Calculated properties

Compound & Space group & System & Functional & Remark & Result \\
\hline
Cs$_2$Ag$_2$ZrSe$_4$ (cesium silver zirconium selenide) & C2, monoclinic & - & PET-MAD-S 1.6+D3(BJ) (machine-learned potential) & - & formation energy from the elements -1.05 eV/atom \\
Sr2CrTaO6 & P4/mbm & spins ferromagnetic & HSE06 & doubtful: it includes the strain energy of another functional's geometry & formation energy from the elements -2.98 eV/atom \\
Ni3Au2Zn3 & P-4m2 & -1.5% uniaxial strain along [001] & WC & - & electronic density of states near the Fermi level (within about 0.2 eV) 0.395 states/eV per atom \\
intermetallic FeCo$_2$Ni$_9$ & P4/mmm, tetragonal & at 4 GPa & EAM (force field) & - & mean atomic volume 10.8 Å³ per atom \\
Ca$_3$W$_2$O$_7$ (calcium tungsten oxide) & I4/mmm, tetragonal & - & PBEsol & - & electronic density of states near the Fermi level (within about 0.4 eV) 0.345 states/eV per atom \\
intermetallic NbCo$_4$Pt & F$\bar{4}$3m, cubic & -1.5% biaxial strain in the (001) plane & PBEsol & - & electronic density of states near the Fermi level (within about 0.2 eV) 1.685 states/eV per atom; near-E$_F$ spin polarization -63.34 %; maximum site-projected spin moment 1.056 μB; magnetocrystalline anisotropy energy (MAE, easy axis positive) -0.158 meV/atom; K$_u$ -2.152 MJ/m³; orbital magnetic moment of the most magnetic element 0.043 μB \\
RuFeP$_4$ (ruthenium iron phosphide) & P2/m, monoclinic & - & rMS-RPBEl & doubtful & hole effective mass (harmonic mean over directions) 0.374 mₑ \\
Tl$_3$NaS$_2$ (thallium sodium sulfide) & P$\bar{4}$m2, tetragonal & - & PBEsol & without LO-TO splitting & highest phonon wavenumber at q = 0 (without LO–TO splitting) 165 cm⁻¹ \\